Computed values

Calculations on Ba-alloyed SrTiO3 perovskite with 4 Ba on the Sr sublattice per 8 formula units (one quasi-random cell, (001) film clamped to the lattice of SrVO3, space group P42mc) with LDA (remark: not checked against measurements; for one orientation of the dopants) yield a ΔE_strain relative to the unstrained structure of 117.8 meV per formula unit, a mean of the two in-plane principal stresses (tension taken as positive) of -9.9 GPa and an applied in-plane strain ε∥ (biaxial, tensile > 0) of -3.20 %. Calculations on CaTiO3 in its perovskite form ((001) film clamped to the lattice of LaNiO3, space group P21/m) with r2SCAN+rVV10 (remark: not checked against measurements) yield a ΔE_strain relative to the unstrained structure of 0.1 meV per formula unit, a mean of the two in-plane principal stresses (tension taken as positive) of -0.1 GPa and an applied in-plane strain ε∥ (biaxial, tensile > 0) of -0.08 %. With LDA, we obtain for rutile TiO2 ((110) film strained 50% of the way to the lattice of RhO2, space group Cmm2) (remark: not checked against measurements; its symmetry isn't settled) a ΔE_strain relative to the unstrained structure of 22.8 meV per formula unit, a mean of the two in-plane principal stresses (tension taken as positive) of 2.8 GPa, a film in-plane strain set through the basal cell parameter (positive in tension) of -1.35 % and an in-plane strain imposed via lattice parameter c (positive = tensile) of 2.43 %. Calculations on CaHfO3 in its perovskite form ((001) film at -3% biaxial strain, space group P21/m) with r2SCAN+rVV10 (remark: not checked against measurements) yield a ΔE_strain relative to the unstrained structure of 131.6 meV per formula unit and a mean of the two in-plane principal stresses (tension taken as positive) of -11.5 GPa. Calculations on TiO2 in the rutile structure ((101) film strained 50% of the way to the lattice of WO2, space group P1) with r2SCAN+rVV10 (remark: not checked against measurements; its symmetry isn't settled) yield a ΔE_strain relative to the unstrained structure of 38.5 meV per formula unit, a mean of the two in-plane principal stresses (tension taken as positive) of 7.5 GPa, a film in-plane strain set through the basal cell parameter (positive in tension) of 3.31 % and an in-plane strain imposed via lattice parameter c (positive = tensile) of -3.03 %. Calculations on BaTiO3 in its perovskite form ((001) film at -3% biaxial strain, space group P4mm) with LDA (remark: not checked against measurements) yield a ΔE_strain relative to the unstrained structure of 89.3 meV per formula unit and a mean of the two in-plane principal stresses (tension taken as positive) of -8.9 GPa. Calculations on Be-doped rock-salt MgO (2 Be replacing Mg in 16 formula units) (one quasi-random cell, (001) film at +1% biaxial strain, space group P1) with PBEsol (remark: not checked against measurements) yield a ΔE_strain relative to the unstrained structure of 2.8 meV per formula unit and a mean of the two in-plane principal stresses (tension taken as positive) of 2.4 GPa. Calculations on Sr3Hf2O7 (Ruddlesden-Popper) ((001) film at +2% biaxial strain, space group Cmc21) with LDA (remark: not checked against measurements) yield a ΔE_strain relative to the unstrained structure of 103.6 meV per formula unit and a mean of the two in-plane principal stresses (tension taken as positive) of 4.9 GPa. With PBEsol, we obtain for Ba-alloyed SrTiO3 perovskite with 1 Ba on the Sr sublattice per 4 formula units ((111) film at +2% biaxial strain, space group Pm) (remark: not checked against measurements; for one orientation of the dopants) a ΔE_strain relative to the unstrained structure of 44.5 meV per formula unit and a mean of the two in-plane principal stresses (tension taken as positive) of 5.7 GPa. With LDA, we obtain for rutile TiO2 ((101) film strained 50% of the way to the lattice of MoO2, space group P1) (remark: not checked against measurements; its symmetry isn't settled) a ΔE_strain relative to the unstrained structure of 30.2 meV per formula unit, a mean of the two in-plane principal stresses (tension taken as positive) of 7.1 GPa, a film in-plane strain set through the basal cell parameter (positive in tension) of 2.89 % and an in-plane strain imposed via lattice parameter c (positive = tensile) of -2.76 %. With PBEsol, we obtain for perovskite SrTiO3 with 4 Ca for Sr in 8 formula units (one quasi-random cell, (111) film at 0% biaxial strain, space group P1) (remark: not checked against measurements; the perovskite cell's tilts and polarity may come from its cation order) a ΔE_strain relative to the unstrained structure of 3.1 meV per formula unit. Calculations on Hf-alloyed SrTiO3 perovskite with 1 Hf on the Ti sublattice per 4 formula units ((001) film at +3% biaxial strain, space group P2) with PBEsol (remark: not checked against measurements; for one orientation of the dopants; its symmetry isn't settled) yield a ΔE_strain relative to the unstrained structure of 83.4 meV per formula unit and a mean of the two in-plane principal stresses (tension taken as positive) of 5.9 GPa. Calculations on SrTiO3 in its perovskite form ((001) film clamped to the lattice of SrIrO3, space group Ima2) with PBEsol (remark: not checked against measurements) yield a ΔE_strain relative to the unstrained structure of 5.1 meV per formula unit, a mean of the two in-plane principal stresses (tension taken as positive) of 1.8 GPa and an applied in-plane strain ε∥ (biaxial, tensile > 0) of 0.88 %. With PBEsol, we obtain for TiO2 in the rutile structure with Al on 2 of the Ti sites and 1 O site left vacant in 16 formula units (lowest arrangement found, (001) film at 0% biaxial strain, space group Cm) (remark: not checked against measurements) a ΔE_strain relative to the unstrained structure of 0.0 meV per formula unit and a mean of the two in-plane principal stresses (tension taken as positive) of 0.0 GPa. With PBEsol, we obtain for rutile TiO2 ((110) film at +3% biaxial strain, space group Ima2) (remark: not checked against measurements) a ΔE_strain relative to the unstrained structure of 66.0 meV per formula unit and a mean of the two in-plane principal stresses (tension taken as positive) of 10.1 GPa. Calculations on rutile TiO2 with 2 Al for Ti and 1 O vacancy in 16 formula units (lowest arrangement found, (101) film clamped to the lattice of SnO2, space group P1) with PBEsol (remark: not checked against measurements; the rutile cell can't hold a distortion that may lower it; for one orientation of the dopants) yield a ΔE_strain relative to the unstrained structure of 122.2 meV per formula unit, a mean of the two in-plane principal stresses (tension taken as positive) of 10.6 GPa, a film in-plane strain set through the basal cell parameter (positive in tension) of 4.13 % and an in-plane strain imposed via lattice parameter c (positive = tensile) of 9.50 %. With LDA, we obtain for SrTiO3 in its perovskite form ((001) film at -2% biaxial strain, space group I4cm) (remark: not checked against measurements) a ΔE_strain relative to the unstrained structure of 37.7 meV per formula unit and a mean of the two in-plane principal stresses (tension taken as positive) of -6.0 GPa. With r2SCAN+rVV10, we obtain for the anatase polymorph of TiO2 with 1 O-site vacancy and substitution of 2 Ti by Al per 8 formula units (lowest arrangement found, (101) film at 0% biaxial strain, space group P-1) (remark: not checked against measurements; the anatase cell is partly reconstructed; for one orientation of the dopants) a ΔE_strain relative to the unstrained structure of 0.0 meV per formula unit and a mean of the two in-plane principal stresses (tension taken as positive) of 0.0 GPa. With LDA, we obtain for Sr4Ti3O10 (Ruddlesden-Popper) ((001) film at -0.5% biaxial strain, space group Cmce) (remark: not checked against measurements) a ΔE_strain relative to the unstrained structure of 10.2 meV per formula unit and a mean of the two in-plane principal stresses (tension taken as positive) of -1.7 GPa. Calculations on SrTiO3 in its perovskite form ((111) film clamped to the lattice of SrRuO3, space group C2/c) with LDA (remark: not checked against measurements; its symmetry isn't settled) yield a ΔE_strain relative to the unstrained structure of 1.6 meV per formula unit, a mean of the two in-plane principal stresses (tension taken as positive) of 0.5 GPa and an applied in-plane strain ε∥ (biaxial, tensile > 0) of 0.28 %. Calculations on Sr3Ti2O7 (Ruddlesden-Popper) ((001) film clamped to the lattice of SrVO3, space group Ccce) with r2SCAN+rVV10 (remark: not checked against measurements) yield a ΔE_strain relative to the unstrained structure of 113.0 meV per formula unit, a mean of the two in-plane principal stresses (tension taken as positive) of -6.4 GPa and an applied in-plane strain ε∥ (biaxial, tensile > 0) of -1.86 %. Calculations on TiO2 in the rutile structure ((101) film strained 50% of the way to the lattice of IrO2, space group P21/c) with LDA (remark: not checked against measurements) yield a ΔE_strain relative to the unstrained structure of 2.0 meV per formula unit, a mean of the two in-plane principal stresses (tension taken as positive) of -1.6 GPa, a film in-plane strain set through the basal cell parameter (positive in tension) of -1.23 % and an in-plane strain imposed via lattice parameter c (positive = tensile) of 3.78 %. Calculations on Ba-alloyed SrTiO3 perovskite with 1 Ba on the Sr sublattice per 4 formula units ((111) film clamped to the lattice of SrRuO3, space group Pm) with r2SCAN+rVV10 (remark: not checked against measurements; for one orientation of the dopants) yield a ΔE_strain relative to the unstrained structure of 1.5 meV per formula unit, a mean of the two in-plane principal stresses (tension taken as positive) of -1.2 GPa and an applied in-plane strain ε∥ (biaxial, tensile > 0) of -0.37 %. Calculations on TiO2 in the rutile structure with Y on 2 of the Ti sites and 1 O site left vacant in 8 formula units (lowest arrangement found, (110) film at -2% biaxial strain, space group Cm) with PBEsol (remark: not checked against measurements; for one orientation of the dopants; its symmetry isn't settled) yield a ΔE_strain relative to the unstrained structure of 34.1 meV per formula unit and a mean of the two in-plane principal stresses (tension taken as positive) of -6.2 GPa.